Calculated properties

Q: What does r2SCAN+rVV10 shifted to the HSE06 gap give for CsRbTlBr3 (space group P21/m)?
A: The refractive index at long wavelengths is 1.78, the electronic permittivity is 3.17, the refractive index at 589 nm is 1.83, the birefringence at long wavelengths is 0.045, the birefringence at 589 nm is 0.051 and the Abbe number is 23.

Task: estimate the r²SCAN result for Pb₂(PO₄)I (space group P2₁/c).
Answer: elastic constant (C44) 31.8 GPa, elastic constant (C55) 16.5 GPa, elastic constant (C66) 12.3 GPa, elastic constant (C15) 3.1 GPa, elastic constant (C25) 5.2 GPa and elastic constant (C35) -2.8 GPa

Task: estimate the r²SCAN result for Cu11P3 (space group Amm2).
Answer: unscreened plasma energy of free electrons 3.79 eV, least unscreened plasma energy over polarisations 2.32 eV, lowest plasmon 17.34 eV, plasmonic quality −ε1/ε2 at 633 nm 0.07, sunlight absorbed by an opaque piece 40 % and daylight through a 10 nm film 21 %

Q: What does r2SCAN+rVV10 give for Cu₂Mg₃Cl₈ (space group C2/m)?
A: The electron mass within layers is 0.41 m_e, the electron density of states mass is 0.47 m_e, the effective density of conduction states at 300 K is 8.1e+18 per cm³, the distance to the next conduction band is 0.87 eV, the hole mass is 9.7 m_e and the hole mass within layers is 6.9 m_e.